Calculated properties

When random substitution of nickel by chlorine in NiAl (Pm$\bar{3}$m, cubic) (c = 6.1/100 per lattice site, or 12% relative to Ni sites only, static ions, directional average) is calculated with LDA + Kubo-Greenwood on PBEsol geometries (remark: many defects may have changed form on relaxing), the residual (zero-temperature) resistivity is 94.5 μΩ-cm and the residual electrical resistivity normalized by defect concentration is 15 μΩ cm per % of sites.
When randomly placed Al atoms on Si sites in TiSi2 (Fddd) (2.9 per 100 lattice sites, or 4% of the Si sites, atoms at rest, averaged over directions) is calculated with r2SCAN + Kubo-Greenwood on PBEsol geometries (remark: the extrapolation to zero broadening is over 20% unsure), the residual (zero-temperature) resistivity is 8.6 μΩ-cm and the residual electrical resistivity normalized by defect concentration is 3.0 μΩ cm per % of sites.
We ran PBEsol + Kubo-Greenwood on random substitution of rhodium by germanium in Rh (Fm$\bar{3}$m, cubic) (5.8 defects per 100 lattice sites, static lattice, directionally averaged) and found that its residual (zero-temperature) resistivity is 21.2 μΩ-cm and its residual electrical resistivity normalized by defect concentration is 3.7 μΩ cm per % of sites.
When random substitution of cobalt by fluorine in CoSi$_{2}$ (Fm$\bar{3}$m, cubic) (c = 2.9/100 per lattice site, or 9% relative to Co sites only, static ions, directional average) is calculated with PBEsol + Kubo-Greenwood (remark: many defects may have changed form on relaxing; not fully relaxed), the residual (zero-temperature) resistivity is 71.3 μΩ-cm and the residual electrical resistivity normalized by defect concentration is 25 μΩ cm per % of sites.
We ran LDA + Kubo-Greenwood on PBEsol geometries on random substitution of molybdenum by palladium in Mo (Im$\bar{3}$m, cubic) (3.0 defects per 100 lattice sites, static lattice, directionally averaged) and found that its residual (zero-temperature) resistivity is 20.8 μΩ-cm and its residual electrical resistivity normalized by defect concentration is 6.9 μΩ cm per % of sites.
When random substitution of tungsten by argon in W (Im$\bar{3}$m, cubic) (3.0 defects per 100 lattice sites, static lattice, directionally averaged) is calculated with PBEsol + Kubo-Greenwood (remark: spin-orbit coupling, which is left out, would probably raise it), the residual (zero-temperature) resistivity is 35.2 μΩ-cm and the residual electrical resistivity normalized by defect concentration is 12 μΩ cm per % of sites.
We ran LDA + Kubo-Greenwood on PBEsol geometries on random substitution of aluminum by niobium in Al (Fm$\bar{3}$m, cubic) (12.0 defects per 100 lattice sites, static lattice, directionally averaged) and found that its residual (zero-temperature) resistivity is 79.7 μΩ-cm and its residual electrical resistivity normalized by defect concentration is 6.6 μΩ cm per % of sites.
We ran r2SCAN + Kubo-Greenwood on PBEsol geometries on random substitution of copper by sulfur in Cu (Fm$\bar{3}$m, cubic) (5.8 defects per 100 lattice sites, static lattice, directionally averaged) and found that its residual (zero-temperature) resistivity is 52.5 μΩ-cm and its residual electrical resistivity normalized by defect concentration is 9.1 μΩ cm per % of sites.
When random substitution of tantalum by indium in Ta (Im$\bar{3}$m, cubic) (3.0 defects per 100 lattice sites, static lattice, directionally averaged) is calculated with r2SCAN + Kubo-Greenwood on PBEsol geometries, the residual (zero-temperature) resistivity is 19.8 μΩ-cm and the residual electrical resistivity normalized by defect concentration is 6.6 μΩ cm per % of sites.
We ran PBEsol + Kubo-Greenwood on random substitution of aluminum by phosphorus in CuAl$_{2}$ (I4/mcm, tetragonal) (c = 2.9/100 per lattice site, or 4% relative to Al sites only, static ions, directional average) and found that its residual (zero-temperature) resistivity is 10.8 μΩ-cm and its residual electrical resistivity normalized by defect concentration is 3.8 μΩ cm per % of sites.
We ran PBEsol + Kubo-Greenwood on random substitution of iridium by palladium in Ir (Fm$\bar{3}$m, cubic) (12.0 defects per 100 lattice sites, static lattice, directionally averaged) (remark: spin-orbit coupling, which is left out, would probably raise it) and found that its residual (zero-temperature) resistivity is 15.1 μΩ-cm and its residual electrical resistivity normalized by defect concentration is 1.3 μΩ cm per % of sites.